| Crystal | Symmetry | Case | Theory | Result | lab value |
|---|---|---|---|---|---|
| cubic NiP2 | Pa-3 | - | DFT-PBEsol | formation energy -0.50 eV per atom | NiP2 (C2/c): formation enthalpy -40 kcal/mol (298 K) |
| ZnBe₄S₅ | Imm2 | temperature: 300, bands: hse06, carriers: holes, doping: 19 | perturbation theory (r²SCAN) | electronic permittivity, as AMSET was given it 5.1 | - |
| LiSb₃O₇ | Pc | - | r²SCAN+rVV10 | volume 11.6 Å³ per atom | - |
| LaRh₅Pd₂In₉ | Amm2 | - | DFT-r2SCAN | density 9.65 g/cm³; energy above competing phases 56 meV/atom; cohesive energy 4.12 eV/atom; states at Fermi level 0.45 per eV per atom | - |
| In₃NbS₂ | P3̄m1 | - | optB86b-vdW | formation energy -0.61 eV per atom | - |
| TaIr | Pmma | - | DFT-r2SCAN | formation energy -0.61 eV per atom | - |
| CsMg2BiH2 | P-3m1 | - | G0W0 with spin-orbit coupling | theoretical band gap 1.96 eV | - |
| K₂ThO₃ | C2/m | - | DFT-r2SCAN | formation energy -2.81 eV per atom | - |
| Tl2PbSe2 | P-3m1 | - | r²SCAN+rVV10 | volume 31.0 Å³ per atom | - |
| Zr2Ge2SbTe | P21/m | - | DFT-r2SCAN | net magnetic moment 0.00 μB per atom | - |
| Rh₂BeGe | Fm3̄m | - | DFT-r2SCAN | density 9.77 g/cm³; cohesive energy 5.23 eV/atom; states at Fermi level 0.279 per eV per atom | - |
| SrPb | Cmcm | - | r²SCAN+rVV10 | formation energy -0.72 eV per atom | - |